Calculated properties

Formula & Case & Functional & Voronoi spin population of the atom [electrons] \\
\hline
Si (silicon) & defect pair of Ge on a lattice site and N at an interstitial site, charge 0, spin 1/2, about Cs symmetry, nucleus: Si with 4 Si at 2.37 to 2.46 Å, 3.31 Å from the atom with the most spin & PBEsol on HSE06 geometries & 0.047 \\